When a Zn atom (bonded to 4 O at 1.95 to 1.98 Å) in amorphous ternary oxide containing gallium and zinc in a mole ratio of 1 to 2 (pristine, quenched model 4) is calculated with HSE06 on r2SCAN geometries (remark: such values missed their lab check; a learned potential made the glass; the sign means little, as η is near 1), the electric quadrupole interaction constant C_Q(⁶⁷Zn) is -10.8 MHz.